Simulation summary

Q: What does rVV10 give for rhombohedral Sn2Ge3SeTe4 (#160) (-1.6% (11-20) biaxial strain)?
A: The lowest optical phonon at the zone centre (negative if imaginary) is 30.52 cm⁻¹.

Q: What does r²SCAN give for rhombohedral Cu3Pt (#166)?
A: The density is 12.55 g/cm³, the mean distance to the nearest neighbour is 2.525 Å, the lattice constant a is 8.206 Å, the lattice constant c is 2.626 Å and the mean distance from the Pt site to its 8 nearest neighbours is 2.550 Å.